Computed values

amorphous InGaZnO4 of low density (5.53 g/cm³), In atom (with a share of the trapped electrons; neighbours O at 2.06 and 2.14 Å; nearest metal Zn at 2.56 Å; 2.48 Å from the defect) at an O vacancy holding one H (charge -1; as H on metal; the missing O was bonded to 2 In and 1 Ga; nearest metals Ga at 2.0 Å, In at 2.6 Å, In at 2.9 Å, Ga at 2.9 Å and Zn at 3.3 Å)
functional: LAK ΔSCF on r²SCAN geometries
remark: not checked against measurements; a learned potential made the glass; metals trap two of the electrons, and in HSE06 such forms are almost never as stable as charge +1; without the cell's charged background, about 0.2 eV higher per unit of positive charge
core-level In 3d binding-energy shift (relative to its element's mean in the defect-free film): -0.25 eV